Ba₇Sb₄O (001) (No. 12), 9.7 Å thin film by HSE06 => electron affinity 1.45 eV
HfPt₃S₈ (No. 12), two-dimensional (2D) nanosheet, 1 ML by r²SCAN+D3(BJ) => electron affinity 5.17 eV
SrAg₂Te₂ (100) (No. 139), 8.4 Å thin film by LDA => electron affinity 3.63 eV
Cu₂ZrS₃ (001) (No. 12), 12.8 Å thin film by HISS => electron affinity 3.79 eV
CsNa₂Bi (110) (No. 225), 5.7 Å thin film by TM => electron affinity 1.94 eV
PtS₂ (001) (No. 227), 12.5 Å thin film by HISS+SOC => electron affinity 5.16 eV
GaAl3P3As, (11-20) film, about 10 Å thick (on the ordered crystal's own axes), with N for the outermost As by HSE06 => electron affinity 3.49 eV
BiTe2 (C2/m), sheet, 3 layers by r²SCAN+rVV10 => electron affinity 3.96 eV
In₄P₂AsSb (112̄0) (No. 156), 10.7 Å thin film by PBEsol => electron affinity 4.07 eV
In₂Al₂AsSb₃ (112̄0) (No. 156), 11.0 Å thin film by LDA => electron affinity 4.12 eV
W3Mo2S7Se3 (Cm), sheet, 1 layer by HSE06+D3(BJ) (remark: doubtful) => electron affinity 3.63 eV
Mo2SSe2Te (Cm), sheet, 2 layers by HSE06+D3 (remark: doubtful) => electron affinity 3.91 eV
In6Ga2TeSe7, neutral Te-on-Ga antisite (next to 1 In, 1 Se and 2 Te) in a sheet, 32-atom cell by PBEsol => electron affinity 4.92 eV
Ga₄BP₅ (112̄0) (No. 160), 5.6 Å thin film by HISS => electron affinity 4.63 eV
Ba₃SiI₂ (010) (No. 70), 10.4 Å thin film by SOGGA => electron affinity 2.26 eV
3R-WS₂, two-dimensional (2D) nanosheet, 1 ML by HSE06+D3(BJ) => electron affinity 3.77 eV
CaZnOS (P63mc), (11-20) surface, 7.5 Å film by HSE06 => electron affinity 1.98 eV
SrYCuSe₃ (001) (No. 11), 8.7 Å thin film by PBEsol => electron affinity 3.49 eV
Cs₂RbI₃ (100) (No. 71), 5.3 Å thin film by PBEsol => electron affinity 1.57 eV
InBiS (No. 12), two-dimensional (2D) nanosheet, 5-layer-thick film by optB88-vdW => electron affinity 4.27 eV
TlPS3 (Immm), (110) surface, 5.1 Å film by r2SCAN => electron affinity 3.69 eV
SrY₂F₈ (001) (No. 5), 5.1 Å thin film by HSE06 => electron affinity 1.18 eV
CdTe (001) (No. 62), 7.7 Å thin film by TPSS (remark: doubtful: the cells may differ in a second way, such as a distortion that only some of them made, so their differences needn't come from the stated change) => electron affinity 3.91 eV; vs observed: CdTe (zinc blende, F-43m): electron affinity = 4.28 eV (300 K)
SrReF₆ (110) (No. 225), 9.2 Å thin film by HISS => electron affinity 3.51 eV